Q: What does OFR2 give for InAu₅ (P4/mmm, No. 123)?
A: The volume is 18.1 Å³ per atom.

Task: estimate the GGA-PBEsol result for Al₂ScCNO (R3̄m, No. 166) (uniaxially strained by +1.5% along [112̄0]).
Answer: volume 11.2 Å³ per atom

Task: estimate the PET-OMat-S (machine-learned potential) result for Ga₂AgHf₃ (P4/mmm, No. 123).
Answer: volume 18.7 Å³ per atom

Q: What does HSE06+D3(BJ) give for SiGe₃S₄Se₄ (P1, No. 1)?
A: The volume is 24.5 Å³ per atom.